Calculated properties

monoclinic Au-Al compound AuAl (P21/m), point defect Vac_Al, monoclinic cell with β = 92°, site of point symmetry m and multiplicity 2, lowest such form identified by r²SCAN + dilute-defect thermodynamics (remark: this method missed its lab check on diffusion in compounds) => effective (Arrhenius) formation energy at 300 °C (stoichiometric crystal) 0.79 eV, effective (Arrhenius) formation energy at 300 °C (0.2 at.% excess Al) 1.22 eV, effective (Arrhenius) formation energy at 300 °C (0.2 at.% excess Au) 0.23 eV
gaseous Ni(acac), name: (acetylacetonato)nickel by binary-encounter-Bethe (BEB) theory on Hartree-Fock orbitals with an ωB97M-V threshold (remark: not checked against measurements; Hartree-Fock's electronic state may differ from DFT's) => total electron-impact ionization cross section at 8 eV 0.123 Å², total electron-impact ionization cross section at 10 eV 0.564 Å², total electron-impact ionization cross section at 12 eV 1.17 Å², total electron-impact ionization cross section at 15 eV 2.18 Å², total electron-impact ionization cross section at 20 eV 4.83 Å², total electron-impact ionization cross section at 30 eV 9.39 Å²